Computed values

[LDA] Tl₂SnF₂Br₂Cl₂ [C2/m] (remark: doubtful: it includes the strain energy of another functional's geometry): enthalpy of mixing ΔH_mix from the C2/m end members Tl₂SnF₂Cl₄ and Tl₂SnF₂Br₄ = -2.190 meV per atom